* LaIn₂BiTe₄ (P2/m), under biaxial strain of +3.6% in the (001) plane: SevenNet-l3i5 (machine-learned potential) (remark: without LO-TO splitting) maximum zone-center phonon frequency (no LO-TO splitting) 105 1/cm
* MgPb2I6 (C2/m): PET-MAD-S 1.6+D3(BJ) (machine-learned potential) lowest ω_opt(Γ) (< 0 if imaginary) 17.96 1/cm